Formula, Symmetry, Case, Method, Remark, Result
Co2Al3, "I4/mmm, #139", "neutral Al vacancy (next to 9 Al and 5 Co), 25-atom host supercell, Al-rich regime", HSE06 hybrid DFT, doubtful: it includes the strain energy of another functional's geometry, defect formation energy 2.76 eV
HfB, Cmcm, "(001) surface, 11.2 Å film", BEEF-vdW, doubtful: it includes the strain energy of another functional's geometry, surface energy 2.85 J/m²
Sr18Al17SnSi36, "R3m, #160", -, r2SCAN+SOC, -, density of states within about 0.4 eV of the Fermi level 0.172 states/eV per atom
Cd2HgTe3, "Cc, #9", -, DD-RSH-CAM, -, calculated widest gap near the Fermi level 1.110 eV; calculated gap between filled and empty levels 1.110 eV
Zr6FeSi2, P31m, "neutral Fe-on-Si antisite, 27-atom cell, from the pure elements", PET-OMat-S (machine-learned potential), -, defect formation energy 2.37 eV
ordered Cd0.5Zn0.5Si0.5Ge0.5As2, "I-4, #82", -, vdW-DF3-opt2, -, volume 23.7 Å³ per atom
Cs2Cd2SnTe4, "C2/m, #12", -, HSE06 hybrid DFT, -, calculated band gap 1.48 eV
LiBa2AgP2, "P-6m2, #187", "(11-20) face, 6.7 Å slab", HSE06 hybrid DFT, -, calculated band gap 1.11 eV